| Compound | Space group | Theory | Atomic volume [Å³/atom] |
|---|---|---|---|
| ordered InAs0.6Sb0.4 | C2/m, No. 12 | MACE-MPA-0 (machine-learned potential) | 25.5 |
| Ti2TaMoC3 | P-1 | HSE06 hybrid DFT | 11.6 |
| W-Cr compound W2Cr | Cmcm, No. 63 | r2SCAN meta-GGA | 14.5 |
| Co4PdPt5Ni2 | P1 | SevenNet-l3i5 (machine-learned potential) | 13.5 |
| Ag-Cu-Al compound AgCu4Al3 | P3m1, No. 156 | EAM (force field) | 14.6 |
| Ta-Nb-Cr-Fe compound TaNbCrFe | P4mm, No. 99 | DFT (PBEsol) | 14.0 |
| Ba2TmCu3O6 | P4/mmm | SevenNet-l3i5 (machine-learned potential) | 15.1 |
| ordered Ta0.5Nb0.5V5 | C2/m, No. 12 | DFT (PBEsol) | 13.8 |
| HfZrSi2C4 | P3m1, No. 156 | PET-OMat-S (machine-learned potential) | 13.4 |
| Ga-Al compound Ga2Al | P4/mmm, No. 123 | DFT (PBEsol) | 17.7 |
| Ge2ZnO2BrCl | P-1, No. 2 | r2SCAN+rVV10 | 18.1 |
| Ag-Au-Sn compound Ag2Au6Sn | Imm2, No. 44 | HSE12s | 18.2 |
| RuRh2Pt | P4mm | MACE-MPA-0 (machine-learned potential) | 14.4 |
| potassium lithium arsenide (KLi2As) | Pmmn, No. 59 | DFT (PBEsol) | 23.0 |
| Ni-Cu-Al compound Ni2CuAl4 | R3m, No. 160 | r2SCAN meta-GGA | 13.2 |
| ScAg3As2O8 | C2/m | vdW-DF-cx | 13.3 |